HSE06-D3(BJ)//r2SCAN+rVV10 run on amorphous Al₂O₃ with 7.2 OH per 100 Å² of surface, MoCl5 adsorbed on a full inhibitor layer of 1-octanethiol (bound by OctSH + OH* → C8H17S* + H2O; 4.5 per nm²), 1.11 nm² supercell (remark: not checked against measurements; its electronic state is in doubt; one patch of a glass that a learned potential made; the slab has a lower form) finished: molecular adsorption energy (negative if bound) = -0.54 eV
r2SCAN+rVV10 run on rutile-type TiO₂ with 1 Al and 1 V substituted on the Ti sublattice per 8-formula-unit cell, space group P1, lowest-energy configuration sampled, fully relaxed at zero pressure, a ≤ b in the parent rutile frame (remark: not checked against measurements; undoped rutile TiO2 comes out much too soft; includes local shifts around the defects) finished: mean polar displacement of Ti along a = 0.015 Å, mean polar displacement of Ti along b = 0.016 Å, mean polar displacement of Ti along c = 0.033 Å
transition-state theory on r2SCAN+rVV10 (no better than guessing on published processes) run on NH₂/NH-terminated a-Si₃N₄ (4.3 and 4.3 nm⁻², respectively) versus OH-terminated a-SiO₂ (4.1 nm⁻²), initial uptake of MoOF4 with no inhibitor, partial pressure of the precursor: 10 Pa (remark: this method missed its lab check on sticking probabilities; first steps on ideal surfaces, not a film's selectivity; one patch of a glass that a learned potential made; the slab has a lower form; this approach missed its lab check on selectivity) finished: log10 of the uptake rate on Si3N4 over that on SiO2 (250 °C) = 0.0, log10 of the uptake rate on Si3N4 over that on SiO2 (400 °C) = 0.5, log10 of the uptake rate on Si3N4 over that on SiO2 (550 °C) = 1.0
transition-state theory on rev-vdW-DF2//r2SCAN+rVV10 run on clean (110) facet of W, reaction Hf(NMe2)4 → C8H23HfN4* + H* (by C-H scission; Hf(NMe2)4 = tetrakis(dimethylamido)hafnium) at a full inhibitor layer of ethanol (bound by EtOH → C2H5O* + ½ H2; 6.7 per nm²), less one molecule per cell,, at a gas pressure of 10 Pa, in a 1.48 nm² simulation cell (remark: not checked against measurements; assumes that the H is carried off; its electronic state is in doubt; the reference layer relaxed to a lower form; with estimated vibrations) finished: log10 of the net rate per site in s⁻¹, ignoring competing reactions (150 °C) = -16.1, log10 of the net rate per site in s⁻¹, ignoring competing reactions (250 °C) = -14.4, log10 of the net rate per site in s⁻¹, ignoring competing reactions (350 °C) = -13.1
r2SCAN+rVV10 run on fluorinated monoclinic HfO2(001), with 7.6 bridging F per nm², etch step *HfF2 + HCl(g) → *HfF2-Cl + H (on 1 O) (HCl splitting its H-Cl bond), 1.06 nm² surface cell (remark: the surface is metastable, as it has a lower form) finished: length of the new Hf-Cl bond in the product = 2.43 Å
PBEsol on r2SCAN geometries run on (111) ISF in zb-InP₀.₂₅As₀.₇₅ (random alloy), segregation not included (remark: the same calculation in r2SCAN missed its lab check) finished: fault energy = 26.8 mJ/m²
r2SCAN+rVV10 run on a free-standing (001) film of 12 cation layers cut from polar orthorhombic (Pca21) Hf0.5Zr0.5O2, polar axis c, Hf and Zr in alternate planes, 1×2 cell, with 1 × (O²⁻ added on the positive face and O²⁻ taken off on the negative face) per 53 Å² cell (remark: not checked against measurements) finished: change from the bulk in the spacing between cation layers 7 and 8 (counted from the polarization's positive face) = -0.1 %, change from the bulk in the spacing between cation layers 8 and 9 (counted from the polarization's positive face) = -0.1 %, change from the bulk in the spacing between cation layers 9 and 10 (counted from the polarization's positive face) = 0.0 %, change from the bulk in the spacing between cation layers 10 and 11 (counted from the polarization's positive face) = 0.5 %, change from the bulk in the spacing between cation layers 11 and 12 (counted from the polarization's positive face) = 7.3 %
binary-encounter-Bethe (BEB) theory on Hartree-Fock orbitals with an ωB97M-V threshold run on gaseous PO(OH)2, name: dihydroxooxophosphorus (remark: not checked against measurements) finished: electron-impact ionization rate coefficient (Maxwellian electrons, kT = 2 eV) = 9.2e-17 m³/s, electron-impact ionization rate coefficient (Maxwellian electrons, kT = 3 eV) = 8e-16 m³/s, electron-impact ionization rate coefficient (Maxwellian electrons, kT = 5 eV) = 6e-15 m³/s, electron-impact ionization rate coefficient (Maxwellian electrons, kT = 10 eV) = 3.8e-14 m³/s
DFT-PBEsol run on NiAl [Pm-3m], (2 -1 1) surface, unreconstructed, vicinal to Al-ended (100), third lowest-energy edge termination in PBEsol at midway chemical potentials, whose least coordinated atom is Al with 4 neighbours, with 1 more Al atom per period than the crystal and its terraces would have (remark: not checked against measurements) finished: work function = 4.44 eV
r2SCAN-D4/SMD//B3LYP-D4 with no outer waters and a literature proton hydration energy run on aqueous equilibrium [MnCl3(H2O)2]⁻ ⇌ [MnCl3(OH)]²⁻ + H2O + H⁺ (remark: the same calculation in ωB97M-V/SMD missed its lab check; the method's mean absolute error on like measurements is 4.0 log units) finished: pKa at 25 °C = 11.7
optB86b-vdW on r2SCAN geometries run on tantalum disilicide (TaSi₂) [P6₂22], vacancy-mediated Ru diffusion, on the Ta sublattice, in a pair with one Ta vacancy (remark: not checked against measurements; an upper bound; activation energies built on it missed their lab check) finished: migration barrier (along [001]) = 5.64 eV, upper bound on the migration barrier (in all three dimensions) = 5.82 eV, top of the highest hop in which the guest moves (above the lowest guest-vacancy pair) = 4.05 eV
B2GP-PLYP-D3(BJ)//ωB97X-D3(BJ) run on reaction Sr(O₂CH)₂(g) + e⁻ → Sr(O₂CH)⁺(g) + O₂CH⁻(g) + e⁻ (remark: not checked against measurements) finished: thermochemical threshold energy at 0 K = 7.32 eV
hybrid DFT (HSE06) run on Sc₃NiSi₃ [C2/m], r2SCAN-relaxed structure, b < a < c finished: mean Fermi velocity = 3.90 ×10⁵ m/s
LAK run on Y₂Ni₁₂As₇ [P-6], r2SCAN-relaxed structure finished: mean Fermi velocity = 2.28 ×10⁵ m/s
DFT (r2SCAN) run on non-crystalline In–Ga–Zn oxide with [In]:[Ga]:[Zn] = 4:2:3, O atom (bonded to 4 In; 3.07 Å from the defect) at interstitial H (charge -1; as a hydroxyl; nearest metals In at 2.6 Å, In at 2.7 Å, In at 2.8 Å, In at 2.8 Å and Zn at 3.1 Å) (remark: such values missed their lab check; a learned potential made the glass; it may ionize in a larger cell; metals trap two of the electrons, and in HSE06 such forms are almost never as stable as charge +1; includes a lasting rearrangement of the glass) finished: quadrupole coupling C_Q of ¹⁷O = 2.04 MHz, field-gradient asymmetry η = 0.88
r2SCAN+rVV10 run on amorphous SiO₂ with 4.1 OH per 100 Å² of surface, reaction O-H* + MoOCl4 → O-MoOCl3* + HCl, 1.45 nm² supercell (remark: one patch of a glass that a learned potential made; the slab has a lower form) finished: length of the new Mo-O bond in the product = 1.91 Å